{"formula": "MgSnN2", "sg": "R3m, rhombohedral", "xc": "r2SCAN meta-GGA", "lattice constant a [Å]": 3.406, "lattice parameter c [Å]": 16.79}
{"formula": "Hf3Ti2N5", "sg": "Immm", "case": "C substituting for N (site 3 of 3), 20% C", "xc": "DFT (PBE)", "lattice constant a [Å]": 3.160, "lattice parameter b [Å]": 4.472, "lattice parameter c [Å]": 15.75, "average nearest-neighbor distance at the 6-coordinate dopant site [Å]": 2.196, "relative change in mean atomic volume [%]": 1.321}
{"formula": "Ni8GeSi7", "sg": "Cm, monoclinic", "case": "silver-on-nickel substitution (site 4 of 6), Ag doping level: 6.25%", "xc": "r2SCAN meta-GGA", "lattice constant a [Å]": 11.28, "lattice parameter b [Å]": 6.758, "lattice parameter c [Å]": 5.191, "average nearest-neighbor distance at the 10-coordinate dopant site [Å]": 2.590, "relative change in mean atomic volume [%]": 2.464}
{"formula": "TiV3O8", "sg": "Cm, monoclinic", "xc": "DFT (PBE)", "lattice constant a [Å]": 12.14, "lattice parameter b [Å]": 3.715, "lattice parameter c [Å]": 6.485}